{"compound": "spinel CdAl₂O₄", "system": "Zn(Cd) center, on 1 of 8 sublattice sites", "method": "DFT-PBE", "energy of substitution [eV]": -1.21}
{"compound": "Cd₄HgS₅", "space_group": "R3m, #160", "system": "(112̄0) facet, film 8.3 angstroms in thickness", "method": "PBEsol+D3(BJ)", "EA [eV]": 4.18}
{"compound": "Al₃V₃N₈", "space_group": "R3, #146", "system": "Sn(Al) center, on 1 of 6 sublattice sites", "method": "DFT-PBEsol", "cell parameter a [Å]": 9.785, "unit cell dimension c [Å]": 5.908, "⟨dNN⟩ (dopant site, 4-fold coordination) [Å]": 2.039, "relative variation of the volume per atom [%]": 2.711}
{"compound": "δ′-Ti₂N", "space_group": "I4₁/amd, #141", "method": "vdW-DF-cx", "DOS within ~0.4 eV of EF [states/eV per atom]": 0.500}
{"compound": "InGaAlAs₃", "space_group": "Pmm2, #25", "system": "neutral Va(Ga) center, relative to the pure elements, supercell of 24 atoms", "method": "DFT-r2SCAN", "remark": "doubtful: it includes the strain energy of another functional's geometry", "formation energy [eV]": 3.62}
{"compound": "Sc₄AlN₅", "space_group": "Immm, #71", "method": "DFT-r2SCAN", "V/N [Å³/atom]": 10.9}
{"compound": "rock-salt TiN", "space_group": "Fm3̄m, #225", "method": "r2SCAN+rVV10", "computed band gap [eV]": 0.00, "observed": "band gap = 0 eV (rock-salt (B1), a metal, no gap)"}
{"compound": "Mg₂TaMoO₆", "space_group": "R3, #146", "system": "neutral Mg(Ta) center, relative to the pure elements, supercell of 40 atoms", "method": "PW91", "remark": "not the ground state; doubtful: it includes the strain energy of another functional's geometry", "formation energy [eV]": -0.03}
{"compound": "M'-type YTaO₄", "system": "(010) facet, film 11.1 angstroms in thickness", "method": "DFT-PBEsol", "remark": "doubtful: it includes the strain energy of another functional's geometry", "surface energy σ [J/m²]": 0.75}
{"compound": "SrCaSn2O6", "space_group": "Fm-3m", "method": "WC", "remark": "doubtful: it includes the strain energy of another functional's geometry", "mixing enthalpy with respect to Pm3̄m CaSnO₃ and Pm3̄m SrSnO₃ [meV/atom]": 1.008}
{"compound": "wurtzite CdS", "system": "neutral Sᵢ center, Cd-rich chemical potentials, 36 atoms per supercell, biaxial ε∥ = -1.6% in (0001)", "method": "SevenNet-0 (machine-learned potential)", "formation energy [eV]": 2.61}
{"compound": "Cr₂I₅Cl", "system": "free-standing 2D crystal", "method": "WC", "computed band gap [eV]": 1.16}